Simulation summary

Al1 Fe1 in Pm3̄m, Pt-on-Al substitution, 1 in every 16 substituted by WC → density of states within about 0.4 eV of the Fermi energy 1.183 states/eV per atom, spin polarisation near the Fermi level -48.22 %, maximum local spin moment 0.786 μB
Zr2Ti2NbN5 in R3m, neutral Zr-on-Nb antisite, 40-atom cell by r²SCAN+SOC (remark: doubtful: the cells may differ in a second way, such as a distortion that only some of them made, so their differences needn't come from the stated change) → density of states within about 0.4 eV of the Fermi energy 0.366 states/eV per atom
1T-TiSe2 in P-3m1, Hf substituting for Ti, 1 in 9 by HSE06+D3(BJ) → density of states within about 0.4 eV of the Fermi energy 0.151 states/eV per atom
Al3 Ni1 Pt1 Ru1 in P4mm, Zn-on-Pt substitution, 1 in every 4 substituted by r2SCAN → density of states within about 0.4 eV of the Fermi energy 0.319 states/eV per atom
Au3 Y4 Zn1 in P4/mmm by r²SCAN+SOC → density of states within about 0.4 eV of the Fermi energy 0.597 states/eV per atom
Bi2 La1 Y1 in R3̄m, Si-on-Bi substitution, 1 in every 14 substituted by LDA → density of states within about 0.4 eV of the Fermi energy 0.282 states/eV per atom
Ge2 V1 in I4/mmm by r²SCAN+D3(BJ) → density of states within about 0.4 eV of the Fermi energy 0.437 states/eV per atom
CrB-type TaB, Ti-on-Ta substitution, 1 in every 14 substituted by HISS+SOC → density of states within about 0.4 eV of the Fermi energy 0.131 states/eV per atom
Fe1 Te2 Y6 in P6̄2m, Se-on-Te substitution, 1 in every 6 substituted by LDA → density of states within about 0.4 eV of the Fermi energy 1.133 states/eV per atom, spin polarisation near the Fermi level -0.57 %, M_tot per cell 1.274 μB, maximum local spin moment 0.788 μB
Si1 Ti1 W1 in Pnma, neutral Si-on-W antisite, 24-atom supercell by PBEsol → density of states within about 0.4 eV of the Fermi energy 0.473 states/eV per atom
Bi1 Ca1 Pd6 in P4/mmm, Eu-on-Ca substitution, 1 in every 4 substituted by PBEsol → density of states within about 0.4 eV of the Fermi energy 0.777 states/eV per atom, spin polarisation near the Fermi level 32.51 %, M_tot per cell 6.464 μB, maximum local spin moment 6.444 μB
Sc2Fe3Ir in R-3m by r2SCAN → density of states within about 0.4 eV of the Fermi energy 0.487 states/eV per atom, spin polarisation near the Fermi level -16.22 %, maximum local spin moment 2.744 μB
PdCu4 in C2/m, Au substituting for Pd, 1 in 6 by LDA → density of states within about 0.4 eV of the Fermi energy 0.309 states/eV per atom
Mg3Y3PtSi2 in P-62m, neutral Pt-on-Mg antisite, 27-atom cell by HSE06 → density of states within about 0.4 eV of the Fermi energy 0.333 states/eV per atom
N8 Sc5 Ti3 in R3̄m, neutral N vacancy defect (next to 4 Sc and 2 Ti), 32-atom supercell by r²SCAN+D3(BJ) → density of states within about 0.4 eV of the Fermi energy 0.282 states/eV per atom
As2 Sb2 Ti1 Zr3 in P3m1 by PBEsol → density of states within about 0.4 eV of the Fermi energy 0.361 states/eV per atom